First-principles data

the reaction CHCHC* → CHC* + CH* on Al/Cu-terminated η2-CuAl(001) (axes b < c < a) was studied in r2SCAN+rVV10//rev-vdW-DF2 (remark: not checked against measurements), where its reaction energy at infinite separation of the adsorbed species equals 0.40 eV.
Co(acac)2 adsorbed on Si-terminated CoSi2(111) precovered with 5.4 Cl per nm² (1.49 nm² cell, acac: acetylacetonate) was studied in optB88-vdW//rev-vdW-DF2 (remark: the same calculation in rev-vdW-DF2 missed its lab check on clean surfaces; it binds differently on the clean surface), where its ΔΔE_ads vs. clean surface (positive = weaker binding) equals -0.88 eV.
CH₃CH₂CH₂N(CH₃)CH₃* → CH₃CHCH₂N(CH₃)CH₃* + H* on the Ni/Si-terminated NiSi(010) surface (lattice parameters b < a < c) was studied in harmonic transition-state theory on rev-vdW-DF2 (remark: this method missed its lab check on barriers), where its log10 k_fwd (s⁻¹) at 200 °C equals 3.5, its log10 k_fwd (s⁻¹) at 300 °C equals 5.0, its log10 k_fwd (s⁻¹) at 400 °C equals 6.1, its log10 of the reverse reaction rate per site in s⁻¹ at unit coverages and 300 °C equals -0.4 and its log10 of the reaction probability per incident gas molecule at 300 °C equals -2.5.
Within rev-vdW-DF2, the band of the C-H stretch of CH3 bonded to N (one mode per cell) at the reacting site after the step B-O-H* + Hf(NMe2)4 → B-O-Hf(NMe2)3* + HNMe2 (earlier: BCl3 binds at O-H and loses Cl as HCl, then H2O replaces the grafted group's Cl with OH, releasing HCl (twice)) on α-cristobalite SiO2(101) with 4.9 single silanols per nm² (1.6 nm² cell) (remark: such values missed their lab check in r2SCAN+rVV10; the product may have lower forms) is found to have a wave number (harmonic) of 2919 cm-1.
Within PBEsol on rescaled r2SCAN geometries, one B atom captured by the Ru monovacancy in ruthenium dioxide (P4₂/mnm) (B next to 3 O, including the vacancy's formation, B taken from B2H6 with release of H2, removed Ru referred to the pure element) (remark: not checked against measurements; run without spin, though r2SCAN would give the crystal moments) is found to have an E_sol (no ZPE) of -1.14 eV and a zero-point-corrected dissolution energy (zero-point term from r²SCAN) of -1.42 eV.
Within r2SCAN+rVV10, polar orthorhombic (Pca21) HfO₂ with Er on 6.25% of the cation sites and compensating vacancies on 1.56% of the O sites ((111) film at -2% biaxial strain, one quasi-random Hf30Er2O63 cell, uniform polarization reversal through the tetragonal structure) is found to have an average relative displacement of anions and cations on polarization reversal of 0.560 Å and an effective charge of an anion over its travel of -1.95 e.
Manganese substituting for zinc in indium gallium zinc oxide (R3m) (ordered model, charge +3, 2 unpaired electrons, no free-carrier scattering, 1e20 defects/cm³, averaged over directions) was studied in r2SCAN + T-matrix and Boltzmann transport (remark: this method missed its lab check on dopants that give free carriers; the defect's scattering is probably a little low; leaves out scattering by the defect's spin or reorientation; the real, disordered material conducts heat much less well; probably a little high, from the phonon mesh), where its lattice thermal conductivity reduction at 300 K equals 33 % and its additional thermal resistivity at 300 K equals 21 m K/kW.
A Zn atom (neighbours O at 1.92, 1.96 and 1.97 Å; H at 1.87 Å; nearest metal In at 2.96 Å; 1.87 Å from the defect) at an O vacancy holding one H (charge +1; as H on metal; the missing O was bonded to 2 In and 1 Zn; nearest metals In at 2.0 Å, Zn at 2.1 Å, In at 2.1 Å, Zn at 2.9 Å and Ga at 3.6 Å) in amorphous In-Ga-Zn-O (In:Ga:Zn = 2:1:2) was studied in r2SCAN meta-GGA (remark: such values missed their lab check; a learned potential made the glass), where its ⁶⁷Zn quadrupole coupling constant (C_Q) equals 27.3 MHz and its asymmetry parameter of the nuclear quadrupole interaction equals 0.20.
Within r2SCAN+rVV10, P21/c monoclinic HfO₂ with cation-site Gd (12.5%) and anion-site F (6.25%) (stress-free, one quasi-random Hf28Gd4O60F4 cell) (remark: not checked against measurements) is found to have a one third of the trace of the optical dielectric tensor of 4.40.
Within r2SCAN ΔSCF on r2SCAN+rVV10 geometries, a Br atom (bonded to 3 Co of the surface; one of 2 alike) of reacted Br2 (split into 2 × Br (on Co)) on bare Co(0001) (coverage 1.19 per nm²) (remark: other products may be lower) is found to have a Br 3d5/2 binding energy (referenced to the Fermi level, calibrated to one measured line) of 69.03 eV.
Within RPBE//rev-vdW-DF2, Al(C₂H₅)₃(ads) → Al(C₂H₅)₂(ads) + C₂H₅(ads) on Al₃Ti(110) (Al termination, Br precoverage 7.1 nm⁻²) (1.4 nm² cell) (remark: the layer has a lower arrangement that the search missed; the surface itself rearranges; the search may have missed a lower arrangement of the layer; may include a further rebuilding of the surface; only an estimate, as no saddle converged) is found to have a TS energy vs. gas-phase reactant of 2.60 eV.
A defect pair of magnesium substituting for silicon and beryllium substituting for silicon in 4H-silicon carbide (on the hexagonal site of Si and the hexagonal site of Si, net spin 2 μB at charge 0 and 1 μB at charge -1, in a metastable form at charge -1) was studied in DD-r2SCAN + one-dimensional multiphonon theory with HSE06 coupling (remark: the spin is unsure; the carrier changes its orbital on the way; such values missed their lab check badly, and real capture can be far faster), where its hole-capture cross section of the -1 charge state at 300 K, direct multiphonon process equals 3.3e-15 cm².
Within DD-PBE0 on HSE06 geometries, palladium substituting for hafnium in baddeleyite-type hafnium oxide (charge +2, spin 1, about C1 symmetry, nucleus: O with 1 Pd at 2.10 Å and 3 Hf at 2.20 to 2.46 Å, 3.14 Å from the atom with the most spin) is found to have a ¹⁷O isotropic hyperfine coupling constant of -6.33 MHz, an anisotropic part b of the ¹⁷O hyperfine interaction (A∥ = a_iso + 2b) of -4.82 MHz, a ¹⁷O quadrupolar coupling constant CQ of -5.44 MHz and a net unpaired spin inside the atomic Voronoi polyhedron of 0.057 electrons.
A Zn atom (bonded to 4 O; 2.90 Å from the defect) at an O vacancy holding one H (charge +1; as H on metal; the missing O was bonded to 4 Zn; nearest metals Zn at 2.0 Å, Zn at 2.0 Å, Zn at 2.9 Å, Zn at 2.9 Å and Zn at 3.3 Å) in amorphous In-Ga-Zn-O (In:Ga:Zn = 1:3:6) was studied in r2SCAN meta-GGA (remark: such values missed their lab check; a learned potential made the glass; the sign means little, as η is near 1), where its ⁶⁷Zn quadrupole coupling constant (C_Q) equals 23.9 MHz and its asymmetry parameter of the nuclear quadrupole interaction equals 0.94.
A Zn atom (bonded to 3 O; to 4 O without the defect; 1.55 Å from the defect) at an O vacancy (charge 0; the missing O was bonded to 1 In and 3 Zn; nearest metals Zn at 1.6 Å, Zn at 1.8 Å, Zn at 1.8 Å, In at 2.6 Å and Zn at 3.1 Å) in a-InZnO (In:Zn = 1:3) was studied in HSE06 on r2SCAN geometries (remark: such values missed their lab check; a learned potential made the glass), where its ⁶⁷Zn quadrupole coupling constant (C_Q) equals 13.9 MHz.
90° Shockley partial dislocation with an Zr interstitial in silicon (Fd3̄m) (Burgers vector 1/6⟨112⟩, line along ⟨110⟩, glide plane (111), core structure: glide set, with the single-period reconstruction, one defect per 15.4 Å of line) was studied in HSE06 on r2SCAN geometries (remark: not checked against measurements), where its ε(+1/0) − E_VBM in the bulk equals 0.95 eV and its ε(0/-1) − E_VBM in the bulk equals 1.07 eV.
Within ωB97M-V//ωB97X-D3(BJ), the gas-phase dissociation RuH(hfac)(CO)2⁺ → RuH(hfac)(CO) + CO⁺ (hfac: hexafluoroacetylacetonato) (remark: not checked against measurements) is found to have a 0 K dissociation energy of 7.44 eV.
an isolated slab with 6 metal-atom layers built from bulk P42/nmc Hf₀.₅Zr₀.₅O₂ in the (101) orientation (indexed on a 3.6 × 3.6 × 5.2 Å cell, Hf and Zr in alternate planes, bare, doped with 2 Dy for Hf and 1 O vacancy per 45 Å² cell, dopants in the middle layers) was studied in LDA on r2SCAN+rVV10 geometries (remark: not checked against measurements; the doped film is only metastable; includes a rearrangement of a face), where its Dy solution energy with bixbyite Dy₂O₃ as the Dy source and monoclinic HfO₂ as the sink equals -0.263 eV per Dy and its magnitude of the doping-induced change in the vacuum-level step equals 0.42 eV.
Within DD-PBE0 on r2SCAN geometries, an excess Ag atom dissolved in fluorosilicate glass (SiOF) at 7% F (Fermi level at mid-gap) (remark: not checked against measurements; the glass is a bond-switching model) is found to have a charge state with the lowest formation energy of 1 e.
Within DD-PBE0 on HSE06 geometries, Ir on Al's site in α-Al2O3 (R-3c) (charge -1, spin 1/2, about C1 symmetry, nucleus: O with 3 Al at 1.83 to 2.00 Å and 1 Ir at 2.08 Å, 2.08 Å from the atom with the most spin) is found to have a ¹⁷O isotropic hyperfine coupling constant of -8.05 MHz, an anisotropic part b of the ¹⁷O hyperfine interaction (A∥ = a_iso + 2b) of -1.93 MHz, a ¹⁷O quadrupolar coupling constant CQ of 2.90 MHz and a net unpaired spin inside the atomic Voronoi polyhedron of 0.007 electrons.
RhCl on P-precovered Rh(211) (3.7 P/nm²) (1.07 nm² cell) was studied in RPBE//rev-vdW-DF2 (remark: the same calculation in rev-vdW-DF2 missed its lab check on clean surfaces), where its formation energy referenced to solid Rh and gas-phase HCl and H₂ equals -0.31 eV and its ΔΔE_ads vs. clean surface (positive = weaker binding) equals 0.46 eV.
Zinc substituting for molybdenum in Mo₃Al (Pm3̄n) was studied in r2SCAN meta-GGA, where its Zn Bader charge equals -0.23 e, its atomic magnetic moment of zinc equals 0 μB, its trace of the relaxation volume tensor equals 0.6 Å^3, its d_min(Zn-Mo) equals 2.55 Å and its d_min(Zn-Al) equals 2.73 Å.
a shorted capacitor of polar (Pca21) Hf0.5Zr0.5O2 (001) between Mo(110) electrodes (8 cation planes thick, ordered alloy, bcc Mo strained to fit the film, abrupt single-domain model, polarization counted from cubic fluorite, with Al in place of the metal of the electrode's first plane at its top interface, at the bottom electrode) was studied in LDA on r2SCAN+rVV10 geometries (remark: the same calculation in r2SCAN+rVV10 missed its lab check; an electrode reconstructed; includes any change in the interface's bonding), where its n-type SBH difference between polarization states (away from minus toward the electrode) equals -0.01 eV.
Within r2SCAN meta-GGA, a defect pair of an oxygen-site vacancy and lanthanum substituting for hafnium in ordered Hf₀.₅Zr₀.₅O₂ (Pc) (polar orthorhombic phase, Hf and Zr in alternate (001) planes, charge -3, on the O site with 2 Hf at 2.04 to 2.13 Å and 1 Zr at 2.17 Å) (remark: the vacancy's electrons may be shared out unevenly) is found to have a Bader charge of one O atom 3.5 Å from the defect center of -1.38 e and a Bader charge of one O atom 3.6 Å from the defect center of -1.34 e.
An O atom (bonded to 2 In and 1 Ga; to 2 In, 1 Ga and 1 Zn without the defect; 3.99 Å from the defect) at interstitial H (charge -1; as H on metal; nearest metals Ga at 1.7 Å, Zn at 1.8 Å, Ga at 2.8 Å, Ga at 3.0 Å and Ga at 3.1 Å) in amorphous In-Ga-Zn-O (In:Ga:Zn = 1:4:1) was studied in r2SCAN meta-GGA (remark: not checked against measurements; a learned potential made the glass; usually not the lowest form at this charge; without the cell's charged background, about 0.2 eV higher per unit of positive charge; with the core hole its sign may differ), where its initial-state oxygen 1s core-electron binding energy minus its mean value in the film without defects equals -0.52 eV and its O 1s binding energy shift in the initial-state approximation, relative to the same atom without the defect equals -0.35 eV.
Within rev-vdW-DF2, the band of the Ge-Si stretch of Si bonded to three C and Ge (mixed with the skeletal bend at Si bonded to three C and Ge; one mode per cell) at the reacting site after the step Ge-H* + SiMe3(NMe2) → Ge-SiMe3* + HNMe2 on fully H-covered Ge(111) surface (one terminal H per first-layer Ge) (1.2 nm² cell) (remark: the product may have lower forms) is found to have a mean length of the bonds involved in the stretch of 2.438 Å.
Within LAK on r2SCAN geometries, an In atom (bonded to 4 O; 3.31 Å from the defect) at an O vacancy with one H 3.4 Å away (charge -1; as H on metal; the missing O was bonded to 3 In and 1 Ga; the metals nearest to the vacant site are In at 1.5 Å, In at 2.0 Å, Ga at 2.2 Å, In at 3.3 Å and Ga at 3.6 Å) in a-InGaO (In:Ga = 1:1) (remark: such values missed their lab check, which had only other elements; a learned potential made the glass; metals trap two of the electrons, and in HSE06 such forms are almost never as stable as charge +1) is found to have a C_Q (e²qQ/h) of ¹¹⁵In of 410 MHz.
Within transition-state theory on HSE06-D3(BJ)//r2SCAN+rVV10, the reaction In(CH3)3(g) → In(CH3)2* + CH3* (dissociative adsorption) at two atoms of one trimer (bare As and bare As) on InAs (111)B (clean, 2x2 reconstruction) (1.92 nm² cell) (remark: r2SCAN+rVV10 missed its lab check on barriers) is found to have a log10 of the reaction rate per free site in s⁻¹ from the gas at 1 Torr and 400 °C of -3.7, a log10 of the reaction rate per free site in s⁻¹ from the gas at 1 Torr and 550 °C of -3.0, a log10 of the reaction rate per free site in s⁻¹ from the gas at 1 Torr and 700 °C of -2.4, a log10 k_ads→TS (k in s⁻¹) at 400 °C of 2.7, a log10 k_ads→TS (k in s⁻¹) at 550 °C of 4.5 and a log10 k_ads→TS (k in s⁻¹) at 700 °C of 5.7.
Within HSE06 ΔSCF, an O atom (bonded to 2 Zr at 1.92 to 1.93 Å with an angle of 151°; 2.9 Å from the defect's centre; 2.9 Å into the amorphous ZrO2 from the interface) at an O vacancy (charge 0; 5.7 Å into the amorphous ZrO2 from the interface) in a stack of a-ZrO₂/a-Al₂O₃ stack (remark: atoms' shifts narrowly missed their lab check; one small model of the interface; includes a wider rearrangement of the stack) is found to have an O 1s CLS vs. mean BE inside defect-free a-ZrO₂ of -0.19 eV.
Within binary-encounter-Bethe (BEB) theory on G0W0 levels//ωB97X-D3(BJ), gaseous Te(NH2)(OtBu) (name: amido(tert-butoxo)tellurium) (remark: not checked against measurements) is found to have a total electron-impact ionization cross section Q_ion(8 eV) of 0.0295 Å², a total electron-impact ionization cross section Q_ion(10 eV) of 0.685 Å², a total electron-impact ionization cross section Q_ion(12 eV) of 1.70 Å², a total electron-impact ionization cross section Q_ion(15 eV) of 4.04 Å², a total electron-impact ionization cross section Q_ion(20 eV) of 8.77 Å² and a total electron-impact ionization cross section Q_ion(30 eV) of 15.5 Å².
The band of the rock of CH3 bonded to N (mixed with the antisymmetric N-C stretch of CH3 bonded to N; the 3rd highest in wavenumber of 3 such; one mode per cell) at the reacting site after the step SiMe3(NMe2) → SiMe3* + NMe2* on bare beta-Si₃N₄ (0001) (1.5 nm² cell) was studied in rev-vdW-DF2 (remark: not checked against measurements; the product may have lower forms), where its surface-normal component of the infrared intensity per cell equals 0.1 km/mol.
A defect pair of titanium substituting for zirconium and hafnium substituting for zirconium in baddeleyite (zirconia) (charge -2, spin 1, about C1 symmetry, nucleus: O with 3 Zr at 2.11 to 2.20 Å and 1 Ti at 2.26 Å, 2.26 Å from the atom with the most spin) was studied in r2SCAN on HSE06 geometries, where its ¹⁷O quadrupolar coupling constant CQ equals -0.50 MHz and its net unpaired spin inside the atomic Voronoi polyhedron equals 0.037 electrons.